Formula  Space group  System  Functional  Remark  Highest optical phonon frequency at Γ [1/cm]
Pt₅Au  No. 65  -  DFT (PBEsol)  without LO-TO splitting  188
ordered Cd₀.₂₅Zn₀.₇₅Se  No. 160  biaxial ε_∥ = -1.2%, (11-20) plane  hybrid DFT (HSE06)  without LO-TO splitting  240
Ti₃Pt₄  No. 139  +1.6% strain applied along the [100] axis  DFT (PBEsol)  without LO-TO splitting  268
GeTe₂  No. 92  -  DFT (PBEsol)  without LO-TO splitting  228
ScRhNi₂  No. 123  -  DFT (LDA)  doubtful; without LO-TO splitting  284
RbScGeBr₆  No. 149  -  PET-OMat-S (machine-learned potential)  without LO-TO splitting  241
SrLaPd₂Sb₂  No. 164  -  vdW-DF  without LO-TO splitting  177
InAlPAs  No. 156  +1.5% [1-100]/[0001] shear strain  DFT (PBEsol)  without LO-TO splitting  423